With ωB97M-V/SMD//B3LYP-D4, we obtain for the aqueous cleavage of the Ga-O bond of GaF2(H2O)-OGa(OH)2(H2O) (a cluster model of Ga2O3) by F⁻ (3 further explicit waters, etchant at 1 mol/L, a path on which the metal first binds the new group) (remark: this method missed its lab check; includes the metal's uptake of water; the metal may hold too few waters; forms with a further bridge, which can be much lower, were left out) an electronic energy ΔE of the prereaction complex referenced to the free reactants of -117.2 kJ/mol, an INT electronic energy vs. separated reactants (non-water ligand added to metal, target bond unbroken) of -133.6 kJ/mol and an E_elec(PC) rel. to isolated reactants of -115.4 kJ/mol. With PBEsol on r2SCAN geometries, we obtain for Ag impurity in HfC (space group Fm-3m, #225) (rich limits set by the pure elements or spontaneous vacancies, ignoring other compounds) (remark: the same calculation in r2SCAN missed its lab check) a Q (V_C mechanism, equilibrium, Hf-rich, from the most stable site) of 3.52 eV and an equilibrium activation energy for diffusion by the C vacancy mechanism, relative to its most stable site (C-rich limit) of 4.73 eV. With r2SCAN-D4//ωB97X-D3(BJ), we obtain for the gas-phase dissociative ionization e⁻ + Se(NH2)(NEt2) → Se(NEt2) + NH2⁺ + 2 e⁻ (remark: not checked against measurements) a 0 K thermochemical threshold energy of 13.06 eV. With r2SCAN molecular dynamics, we obtain for one impact of a neutral 25 eV Ar atom on mixed NH2/NH3-terminated AlN(0001), 3:1 NH2:NH3 over the top Al atoms (incident along the normal, on a line that passes 0.88 Å from H 0.5 Å above the top and 0.77 Å from H 0.3 Å above the top, slab at 0 K) (remark: the total energy wasn't well conserved; one trajectory, not a mean) an E_kin of the remaining atoms at the final time step (298 fs) of 6.51 eV, an end-of-run PE gain (after 298 fs) of 7.56 eV and a heat carried away to the surrounding material via damping during the entire 298 fs simulation of 8.83 eV. With r2SCAN+rVV10, we obtain for the reaction O-H* + SiH3(NsBu2) → O-SiH3* + HNsBu2 (first ligand exchange; NsBu2 = di-sec-butylamido) on a-SiO2 (4.1 OH/nm²) (1.45 nm² cell) (remark: one patch of a glass that a learned potential made) a highest occupied level of the slab relative to the vacuum level before the reaction of -8.14 eV, a vacuum-referenced LUMO level of the slab prior to the reaction of -1.94 eV, a post-reaction HOMO level of the slab relative to E_vac (any gaseous by-product removed) of -7.99 eV and a vacuum-aligned lowest empty level of the slab after reaction and purge of any gaseous product of -1.82 eV. With r2SCAN on r2SCAN+rVV10 geometries, we obtain for a surface Zn atom (bonded to 4 O; 1.3 Å below the adsorbate-free surface's top heavy atom; one of 2 alike) beside the adsorbed product of the step O-H* + ZnMe2 → O-ZnMe* + CH4 on hydroxyl-terminated wurtzite ZnO(0001) with bridging OH at a surface density of 5.6 nm⁻² (coverage 0.92 per nm²) (remark: the slab has an unscreened polarization field; the product may have lower forms) a net Bader charge of the zinc atom in the ground state of 1.27 e, a Zn Bader charge (core-hole state, incl. hole charge) of 1.82 e and a max–min spread in initial-state Zn 2p3/2 chemical shifts among like atoms of 0.25 eV. Calculations on a Ga atom (bonded to 4 O; 3.59 Å from the defect) at interstitial H (charge +1; as a hydroxyl; nearest metals Ga at 2.6 Å, In at 2.7 Å, In at 2.7 Å, Zn at 3.2 Å and Ga at 3.2 Å) in a-InGaZnO (In:Ga:Zn = 2:3:1) with DFT-r2SCAN (remark: not checked against measurements; a learned potential made the glass; includes a lasting rearrangement of the glass; without the cell's charged background, about 0.2 eV higher per unit of positive charge; with the core hole its sign may differ) yield an initial-state Ga 1s core-level binding energy shift relative to the Ga average in the defect-free film of 0.07 eV and an initial-state gallium 1s core-electron binding energy minus that of the same atom without the defect of 0.09 eV. With LAK on r2SCAN geometries, we obtain for a Ga atom (bonded to 4 O; to 5 O without the defect; 2.46 Å from the defect) at an O vacancy holding one H (charge -1; as H on metal; the missing O was bonded to 2 Ga and 2 Zn; nearest metals Ga at 1.6 Å, Zn at 1.7 Å, Zn at 2.0 Å, Ga at 2.5 Å and Zn at 3.4 Å) in amorphous InGaZnO4 generated with a cooling rate of 3 K/ps (remark: such values missed their lab check; a learned potential made the glass; it may ionize in a larger cell; metals trap two of the electrons, and in HSE06 such forms are almost never as stable as charge +1) a ⁷¹Ga NMR quadrupolar coupling parameter C_Q of 18.0 MHz. Calculations on the elementary step N2H4* → NH2NH* + H* on O-covered Ru(0001) with 5.9 preadsorbed O atoms per nm² (1.02 nm² cell) with harmonic transition-state theory on optB88-vdW//rev-vdW-DF2 (remark: the same calculation in rev-vdW-DF2 missed its lab check on clean surfaces' barriers; any barrier to entering the layer is left out) yield a log10 of the reactive sticking coefficient at 300 °C, neglecting site blocking by the layer of 0.0. Calculations on a free-standing (111) slab of monoclinic (P21/c) Hf0.5Zr0.5O2 with 6 cation layers (Hf and Zr in alternate planes, bare, doped with 1 Ti for Hf per 49 Å² cell, dopants in the second cation layer) with LDA on r2SCAN+rVV10 geometries (remark: the same calculation in r2SCAN+rVV10 missed its lab check) yield a segregation energy relative to the slab center (negative = favorable) of -0.148 eV per Ti. With optB88-vdW//rev-vdW-DF2, we obtain for CH3CH2I* → C2H5* + I* on Mo(110) precovered with 5.3 I/nm² (1.12 nm² cell) (remark: the same calculation in rev-vdW-DF2 missed its lab check on clean surfaces' barriers; any barrier to entering the layer is left out) a TS energy vs. gas-phase reactant of -0.15 eV. With rev-vdW-DF2, we obtain for the reaction Rh(EtCp)(CO)2* → Rh(CO)2* + (EtCp)* on Rh(111) precovered with 1.3 (EtCp) per nm² (1.57 nm² cell) (remark: this method missed its lab check on clean surfaces' barriers; only an estimate, as no saddle converged) an activation energy from the adsorbed reactant of 0.97 eV and a TS energy vs. gas-phase reactant of -2.47 eV.